First-principles data

single hafnium atom on the (110) face of aluminum by r2SCAN+rVV10 (remark: this method missed its lab check on metal adatoms; one such structure, met by chance) -> ΔE_ads relative to the free atom, after incorporation into or rearrangement of the surface -6.988 eV